Simulation summary

DFT (r2SCAN) predicts that Ba2CrOsO6 (R3m) has a ΔH$_f$ of -2.39 eV atom⁻¹.
DFT (r2SCAN) predicts that KBaSrBiO5 (Cc) has a net magnetization of 0.00 μB/atom.
DFT-PBE gives D022 titanium trialuminide (I4/mmm) a ΔH$_f$ of -0.40 eV atom⁻¹. In the lab, TiAl3 (I4/mmm) shows a formation enthalpy of -35 kcal/mol (298 K).
DFT (r2SCAN) gives cadmium titanate (CdTiO$_3$) (Pna2$_1$) a density ρ of 6.27 g/cc, a decomposition energy (negative if stable) of 26 meV per atom and a cohesive energy per atom of 5.38 eV atom⁻¹. Experimentally, CdTiO3 (orthorhombic, Pnma) has a density of 6.5 g/cm³ (298 K).